First-principles data

When the reaction cyclo[C(CHCH3)CHCHCHCH]* → cyclo[C(CHCH2)CHCHCHCH]* + H* on Rh(100) is calculated with harmonic transition-state theory on RPBE//rev-vdW-DF2, the base-10 logarithm of the forward reaction rate constant in s⁻¹ at 200 °C is 7.8, the base-10 logarithm of the forward reaction rate constant in s⁻¹ at 300 °C is 8.7, the base-10 logarithm of the forward reaction rate constant in s⁻¹ at 400 °C is 9.2, the log₁₀(k_−1/s⁻¹), reverse step, per site with θ = 1 for each reacting adsorbate, T = 300 °C is 6.6 and the log10 of the reactive uptake coefficient per gas-surface collision at T = 300 °C is 0.0.

When the reaction Ru(EtCp)(dmpd)* → Ru(EtCp)* + dmpd* on Ru(10-15) (dmpd: 2,4-dimethylpentadienyl) is calculated with harmonic transition-state theory on r²SCAN+rVV10//rev-vdW-DF2 (remark: the same calculation in rev-vdW-DF2 missed its lab check on barriers), the base-10 logarithm of the forward reaction rate constant in s⁻¹ at 200 °C is 10.5, the base-10 logarithm of the forward reaction rate constant in s⁻¹ at 300 °C is 10.9 and the base-10 logarithm of the forward reaction rate constant in s⁻¹ at 400 °C is 11.3.

When the H-transfer step from adsorbed CH<sub>2</sub>CHCHCH to the Ir(100) surface, CH<sub>2</sub>CHCHCH* → CH<sub>2</sub>CHCCH* + H* is calculated with harmonic transition-state theory on rev-vdW-DF2 (remark: this method missed its lab check on barriers), the base-10 logarithm of the forward reaction rate constant in s⁻¹ at 200 °C is 10.6, the base-10 logarithm of the forward reaction rate constant in s⁻¹ at 300 °C is 11.0, the base-10 logarithm of the forward reaction rate constant in s⁻¹ at 400 °C is 11.3 and the log₁₀(k_−1/s⁻¹), reverse step, per site with θ = 1 for each reacting adsorbate, T = 300 °C is 6.6.